DFT results

- rhombohedral lanthanum oxide fluoride (R-3m, no. 166): r2SCAN+rVV10 bulk modulus K 124 GPa
- Ta2TiC3 (Immm, no. 71), (010) facet: DFT (PBEsol) surface energy per unit area 1.92 J/m^2
- barium pentatitanate (BaTi5O11) (P2_1/c, no. 14), Cr dopant on a Ti site: the study of a defect (r2SCAN, against HSE06's band edges) defect formation energy E_f (E_F at midgap, most favorable chemical potentials) 0.36 eV
- Hf2S (P63/mmc), (10-10) surface: r2SCAN+rVV10 workfunction 4.26 eV
- Cr2C (Pnnm): DFT (PBEsol) net magnetic moment μ 0.00 μ_B/atom
- Fe8TaZr3 (P3m1, no. 156): DFT (r2SCAN) G-modulus 88 GPa, Young's modulus E 219 GPa
- ordered Ga0.125Al0.875V3O9 (P-1, no. 2): DFT (r2SCAN) net magnetic moment μ 0.00 μ_B/atom
- La3Nd2Sn4 (P21/c), (001) surface: r2SCAN+rVV10 (remark: perhaps lowered by a distortion) surface energy per unit area 1.03 J/m^2
- InZnAsTe (R3m, no. 160), (11-20) facet, atoms: as cut: r2SCAN+rVV10 ionization energy (IE) calculated with a semilocal XC functional 4.95 eV, semi-local DFT electron affinity (EA) 4.18 eV
- La2RhZn (P21/m): DFT (r2SCAN) net magnetic moment μ 0.00 μ_B/atom
- MgLa3O (Pm-3m, no. 221): DFT (r2SCAN) G-modulus 34 GPa, Young's modulus E 86 GPa
- ZrLu2O5 (P-1, no. 2), face: (-1 2 1): DFT (r2SCAN) {−121} Wulff area fraction 22 %
- Hf23ZnN12 (Pmm2, no. 25): DFT (r2SCAN) formation enthalpy -1.26 eV atom⁻¹
- Sc3As2S (Immm, no. 71), (103) facet: DFT (r2SCAN) surface energy per unit area 0.69 J/m^2
- V(SH)S (Pm): DFT (r2SCAN) formation enthalpy -0.75 eV atom⁻¹
- VAgK2S4 (Fddd, no. 70): r2SCAN+rVV10 net magnetic moment μ 0.00 μ_B/atom
- WY3O7 (C222_1, no. 20): DFT (r2SCAN) (remark: the magnetic order is undecided) highest magnetic moment on any atom 0.42 μ_B, magnetization 0.08 T, energy of the lowest non-ferromagnetic order relative to the ferromagnetic state 0.0 meV per magnetic atom
- CoMoP2 (P6_3/mmc, no. 194), (10-14) facet, spin-paired calculation: DFT (r2SCAN) surface energy per unit area 1.84 J/m^2
- Pd4Te (Fdd2, no. 43): DFT (r2SCAN) net magnetic moment μ 0.00 μ_B/atom
- Al3PtZr2 (P6_3/mmc, no. 194): DFT (r2SCAN) volumetric mass density 7.38 g/cm3, energy relative to the most stable decomposition products -20 meV atom⁻¹, cohesive energy 5.53 eV atom⁻¹, electronic density of states at the Fermi level N(E_F) 0.56 per eV per atom
- Sc6PtS4 (Cmcm, no. 63): hybrid DFT (HSE06) theoretical E_g 0.00 eV
- ZnSr2O3 (C2/c, no. 15): hybrid DFT (HSE06) theoretical min. direct gap 4.16 eV
- Hf4BN2 (Cmcm): DFT (r2SCAN) particle elongation (Gibbs–Wulff construction) 1.02, equilibrium morphology flatness 1.02, Wulff area fraction of the main facet family 36.6 %, mean specific surface energy of the Wulff polyhedron 2.19 J/m^2, energy of formation of a 5 nm nanocrystal -1.093 eV atom⁻¹, particle sphericity from the Wulff construction 0.93
- Mn2VO3(PO4) (Cm): r2SCAN+U formation enthalpy -2.41 eV atom⁻¹
- Bi2RhMnSb (Cmmm, no. 65): r2SCAN+rVV10 volumetric mass density 9.58 g/cm3, cohesive energy 3.63 eV atom⁻¹, electronic density of states at the Fermi level N(E_F) 0.38 per eV per atom
- In4Pt3Sr2 (P-62m, no. 189), (11-20) facet: DFT (r2SCAN) surface energy per unit area 0.90 J/m^2
- SnV3 (Cmcm, no. 63): DFT (r2SCAN) highest magnetic moment on any atom 0.95 μ_B, magnetization 0.00 T, absolute spin polarisation at the Fermi level 0.00 %, energy of the lowest non-ferromagnetic order relative to the ferromagnetic state -16 meV per magnetic atom
- zircon-type yttrium chromate(V): r2SCAN+U, with HSE06's ε∞ highest Γ-point phonon frequency including LO–TO splitting 946 1/cm
- C15 Pd2Ca (Fd-3m, no. 227), (331) facet: DFT (r2SCAN) surface energy per unit area 1.24 J/m^2
- CuIn5Se4S4 (F-43m): DFT (r2SCAN) formation enthalpy -0.68 eV atom⁻¹
- LiAg7Au8F32 (I422): PBE0 theoretical E_g 4.21 eV
- LiNi2Cu3 (Pmma): r2SCAN+rVV10 (remark: the magnetic order is undecided) net magnetic moment μ 0.00 μ_B/atom